DFT results

[ωB97M-V/C-PCM//B3LYP-D4] aqueous cleavage of the Si-Si bond of SiH(OSiH3)(SiH3)-SiH3 (a cluster model of silicon's native oxide) by water (helped by H3PO4), 3 added explicit waters, c(etchant) = 1 mol/L, along the associative path (remark: this method missed its lab check; in ωB97M-V/SMD it lies below a neighboring minimum, so is no barrier from that side): free energy at 25 °C of the third activated complex (2 hydrogen transfers) with the separated reactants taken as zero = 90.7 kJ mol⁻¹
[LAK on r2SCAN geometries] amorphous InGaZnO_x (In/Ga/Zn molar ratio 2/1/3), O atom (bonded to 1 In, 1 Ga and 2 Zn; 3.13 Å from the defect) at an O vacancy holding two H (charge +2; as one H on metal and a hydroxyl; the missing O was bonded to 3 In and 1 Zn; nearest metals In at 2.0 Å, Zn at 2.3 Å, In at 2.4 Å, In at 2.8 Å and Zn at 2.8 Å) (remark: such values missed their lab check; a learned potential made the glass): ¹⁷O QCC (C_Q) = 2.35 MHz
[LAK on r2SCAN geometries] amorphous InGaZnO_x (In/Ga/Zn molar ratio 5/1/3), O atom (bonded to 3 In at 2.07 to 2.19 Å), quenched sample no. 6, free of defects (remark: such values missed their lab check; a learned potential made the glass): ¹⁷O QCC (C_Q) = 3.34 MHz
[r2SCAN on HSE06 geometries] HfZrO4 [Pc], C on O's site next to Ga on Hf's site, polar orthorhombic phase, Hf and Zr in alternate (001) planes, charge 0, spin 1/2, on the O site with 2 Hf and 1 Zr at a mean 2.11 Å, about C1 symmetry, nucleus: C with 1 O at 1.44 Å, 1 Ga at 1.90 Å and 1 Zr at 2.31 Å, part of the defect and with the most spin (remark: this charge is never the stable one): net spin within the atom's Voronoi cell = 0.757 electrons
[r2SCAN on HSE06 geometries] wurtzite AlN [P63mc], Sc on Al's site next to a vacancy of N, charge +2, spin 1/2, about Cs symmetry, nucleus: N with 4 Al at 1.84 to 1.93 Å, 3.55 Å from the atom with the most spin, mean of 2 alike: quadrupolar coupling constant C_Q for nitrogen-14 = 0.65 MHz, net spin within the atom's Voronoi cell = 0.022 electrons
[r2SCAN-D4/SMD//B3LYP-D4 with 12 explicit outer waters] reaction [Sr(C5H7O2)(H2O)6]⁺(aq) ⇌ [Sr(C5H7O2)(OH)(H2O)5](aq) + H⁺(aq), ligand, in any protonation state: acetylacetonate (remark: the same calculation in ωB97M-V/SMD missed its lab check; the method's mean absolute error on like measurements is 2.6 log units): pK_a at 25 °C = 11.9
[RPBE//rev-vdW-DF2] *CHCHCHCHCHO → *CHCHCHCHCO + *H over Pt(111) (remark: not checked against measurements): reaction energy at infinite separation of the adsorbed species = -0.37 eV
[RPBE-D3//r2SCAN+rVV10] H2O2 on fluorinated bixbyite Y2O3(111) (3.1 bridging F/nm²), molecularly adsorbed at 0.52 per nm² (remark: not checked against measurements; at best metastable, as a reacted form is lower in r2SCAN+rVV10): adsorption energy (negative if bound) = -1.13 eV
[r2SCAN+rVV10 on r2SCAN geometries] TiC [Fm-3m], (210) cleavage, separated between two adjacent mixed Ti–C layers, originally 0.97 Å apart (remark: not checked against measurements): rigid decohesion energy (sum over both surfaces, no relaxation) = 7.35 J/m^2, maximum traction under rigid separation (estimated at the r2SCAN peak-traction opening) = 45.8 GPa
[HSE06 (partly with r2SCAN force constants) + T-matrix] periclase (MgO), Pb replacing Mg (Pb_Mg), electrically neutral (remark: not checked against measurements): lowest resonant phonon-scattering frequency, sharp or broad, from the scattering phase shifts = 3.0 THz
[DD-PBE0 on HSE06 geometries] 4H-SiC [P63mc], Hg on Si's site, 4H polytype, charge -1, spin 1/2, on the hexagonal site of Si, about C1 symmetry, nucleus: C with 4 Si at 1.88 to 1.89 Å, 2.87 Å from the atom with the most spin: isotropic ¹³C hyperfine coupling constant = 11.8 MHz, dipolar part of the ¹³C hyperfine interaction, (A∥ − A_iso)/2 = 8.08 MHz, net spin within the atom's Voronoi cell = 0.070 electrons
[LAK ΔSCF on r2SCAN geometries] amorphous InGaZnO_x (In/Ga/Zn molar ratio 3/1/2), Zn atom (neighbours O at 1.90, 1.90 and 1.94 Å; H at 1.84 Å; nearest metal Ga at 2.92 Å; 1.84 Å from the defect) at an O vacancy holding two H (charge +2; as one H on metal and a hydroxyl; the missing O was bonded to 1 In and 2 Zn; nearest metals Zn at 1.9 Å, Zn at 2.0 Å, In at 2.1 Å, In at 3.3 Å and Ga at 3.4 Å) (remark: not checked against measurements; a learned potential made the glass; without the cell's charged background, about 0.2 eV higher per unit of positive charge): Zn 2p core-level binding energy shift relative to the Zn average in the defect-free film = 0.45 eV